Calculated properties

MACE-MPA-0 (machine-learned potential) gives CaZrGe2O7 (C2) a highest Γ-point phonon frequency of the simulation cell of 814.4 cm-1.

optB88-vdW gives monoclinic LuH2O2Cl (0 1 0) (P21/m) (5.2 Å thick film) a computed band gap Eg of 4.27 eV.

PET-OMat-S (machine-learned potential) gives rhombohedral CuGeAsSe (11-20) (R3m) (5.9 Å thick film) a surface energy γ of 0.46 J m-2.

r²SCAN gives tetragonal Sn4AuCo (1 0 1) (P4/mmm) (7.4 Å thick film) an electronic DOS in a window of about ±0.2 eV centered on the Fermi energy of 0.498 states/eV per atom.

HSEsol gives monoclinic MoWO6 (Pm) (remark: doubtful) an electron band mass of 0.72 m_0.

MACE-MPA-0 (machine-learned potential) gives tetragonal Nb4TiC4 (I4/m) an atomic volume of 12.3 A^3/atom.

r²SCAN gives monoclinic Zn2IrMg2 (C2/c) a separation of the closest pair of atoms of 2.595 Å.

r²SCAN+SOC gives cubic GaRu2V (1 1 0) (Fm-3m) (8.4 Å thick film) a surface energy γ of 2.62 J m-2.

GGA-PBEsol gives the (1 0 0) facet of tetragonal barium thioaluminate (BaAl2S4) (I422) (7.7 Å thick film) a surface energy γ of 0.24 J m-2.

PET-OMat-S (machine-learned potential) gives Nb_Ir in tetragonal iridium (Ir) (I4/mmm) (1 out of 36) a substitution energy E_sub of -1.84 eV.

HSE predicts that a film, in (101) orientation, of Ag2RhMg3 (thickness t ≈ 9 Å (ordered-cell indices)) (remark: doubtful) has an electronic DOS in a window of about ±0.2 eV centered on the Fermi energy of 0.341 states/eV per atom.

rev-vdW-DF2 gives a neutral Se vacancy (site 4 of 8) in Hf2ZrTiSe8 (P3m1) (36-atom cell, from the pure elements) a defect formation enthalpy ΔHf of 3.73 eV.

HISS predicts that the (110) surface of RbTlS (C2/m) (4.2 Å film) has a computed band gap Eg of 2.62 eV.

r²SCAN+SOC gives Sn_Sb (next to 1 Al and 3 In) in triclinic AlIn5As4Sb2 (P1) (1 out of 4) (remark: doubtful: it includes the strain energy of another functional's geometry) a substitution energy E_sub of 0.97 eV.

HSE gives Sn3GeSi2 (I-4m2) a computed maximum gap around the Fermi energy of 0.853 eV and a computed occupied-unoccupied gap of 0.853 eV.

HSE12s predicts that AgAuAl (Fmm2) has an electronic DOS in a window of about ±0.4 eV centered on the Fermi energy of 0.210 states/eV per atom.

HSE gives the (11-20) facet of rhombohedral potassium hexafluoroplatinate(V) (KPtF6) (R-3m) (7.6 Å thick film) (remark: doubtful: it includes the strain energy of another functional's geometry) a surface energy γ of 0.01 J m-2.

WC gives monoclinic AlNi2Si2Ge (P21) (remark: doubtful: it includes the strain energy of another functional's geometry) a formation energy from the elements of -0.43 eV per atom.

GGA-PBEsol gives Ni_Co in tetragonal cobalt monoboride (CoB) (I41/amd) (1 out of 16) an electronic DOS in a window of about ±0.4 eV centered on the Fermi energy of 0.666 states/eV per atom.

r²SCAN+D3(BJ) predicts that RhBr3 (C2/m) has an atomic volume of 26.1 A^3/atom.

GGA-PBEsol gives tetragonal PtHfSr (1 0 0) (P4/nmm) (9.3 Å thick film) an electronic DOS in a window of about ±0.2 eV centered on the Fermi energy of 1.273 states/eV per atom.

HSE gives rhombohedral CuAg4 (10-11) (R-3m) (9.8 Å thick film) an electronic DOS in a window of about ±0.2 eV centered on the Fermi energy of 0.264 states/eV per atom.

HSE gives neutral Va_Si (site 6 of 7) in orthorhombic GeSi7 (Pmn21) (supercell of 32 atoms) a computed occupied-unoccupied gap of 0.000 eV.

PET-OMAD-S (machine-learned potential) predicts that trigonal TlPbCsCl6 (P312) has a C44 of 4.55 GPa, a Poisson's ratio (Voigt–Reuss–Hill average) of 0.381, a polycrystalline P-wave velocity of 1.965 km s⁻¹, a transverse elastic wave velocity in the polycrystal of 0.861 km s⁻¹ and an elastic Debye temperature θD of 86.98 K.